formula; case; functional; remark; energy of the most strongly bound state found (relative to the separated reactants) [eV]; reaction energy (from the most strongly bound state found to the separated products) [eV]
α-AlF3 (01-12) surface with one additional AlF3 unit on it; ligand transfer F* + SiHCl(CH3)2 → Cl* + SiHF(CH3)2, which hands Cl to the added Al atom (originally bonded to 5 F), in-plane supercell area: 1.92 nm2; r²SCAN+rVV10; not checked against measurements; -1.70; 1.62